{"formula": "inverse perovskite Ti3InC(110) surface", "case": "terminated by half a plane of Ti, with TiInC beneath", "xc": "r²SCAN", "half the trace of the surface stress tensor (tensile positive) [N/m]": 1.2}
{"formula": "AgHg2AlTe4", "sg": "I-42m", "case": "Hg on Ag's site, in the growth that favours it most", "xc": "r2SCAN+rVV10 with HSE06 band edges", "defect formation energy at mid-gap [eV]": 0.00}
{"formula": "Ag3 P7 Sn1(001) surface", "sg": "P21/m, #11", "case": "terminated by 3 Ag, with 3 P beneath, from the bulk band edges", "xc": "HSE", "EA [eV]": 3.77}
{"formula": "Sr2NiIr", "sg": "R3m", "xc": "r2SCAN+rVV10", "total magnetic moment per atom [μB per atom]": 0.00}
{"formula": "Al1 Cu1 Se4 Sn1", "sg": "I-4, #82", "case": "Sn(Al) center, growth conditions most conducive to defect formation", "xc": "r2SCAN+rVV10 with HSE06 band edges", "defect formation energy at mid-gap [eV]": 0.33}
{"formula": "Ba2 Mn1 O3(10-1) surface", "sg": "C2/c, #15", "case": "BaMn-terminated, with BaO2 beneath", "xc": "r2SCAN+U", "surface energy per unit area [J/m2]": 0.63}
{"formula": "Ga4Sb3As", "sg": "I-42m", "case": "Ga vacancy", "xc": "r2SCAN+rVV10 with HSE06 band edges", "remark": "further charges may be stable", "ε(+1/-1) − Ev [eV]": 0.03, "Ec − ε(+1/-1) [eV]": 0.85, "ε(-1/-2) − Ev [eV]": 0.38, "Ec − ε(-1/-2) [eV]": 0.49, "ε(-2/-3) − Ev [eV]": 0.68, "Ec − ε(-2/-3) [eV]": 0.19}
{"formula": "zincite (ZnO)", "case": "Ag(Zn)-Si(Zn) pair", "xc": "HSE", "ε(+2/+1) − Ev [eV]": 0.38, "Ec − ε(+2/+1) [eV]": 2.15}